Simulation summary

formula & space group & system & method & remark & result \\
\hline
N3 Nb1 Ti1 Zr1(010) surface & Imm2 & 4.4 Å thick film & rev-vdW-DF2 & doubtful: it includes the strain energy of another functional's geometry & surface energy σ 1.59 J/m^2 \\
Al2 As6 Ga5 P1 & Cm & tellurium-for-arsenic substitution (TeAs) (site 5 of 6), 1 of 18 replaced & PBEsol & - & unit-cell edge length a 6.949 Å; b-axis length 4.035 Å; c-axis lattice parameter 22.94 Å; mean dopant-site bond length (CN = 4) 2.681 Å; relative change in volume per atom 2.237 % \\